First-principles data

According to DFT (r2SCAN), Ge at the (21-31) twin boundary in hcp Ru (Ru substitutional site, 1.3 Å off the boundary plane, 1 solute/0.93 nm²) (remark: this method missed its lab check) has an energy of the segregated solute minus that of the solute on a substitutional site in bulk Ru of -1.00 eV.